Calculated properties

Formula  Space group  Theory  DFT-PBE energy separation of the spin-split bands at the VB edge [meV]  Conduction-band-edge spin splitting Δc (PBE) [meV]  Uniaxial fraction of the spin texture at the conduction band minimum in PBE [%]  Valence band edge valley splitting ΔE_valley (DFT-PBE) [meV]
IrAsSe  Pmn21  PBE with spin-orbit coupling  7  158  100  0.000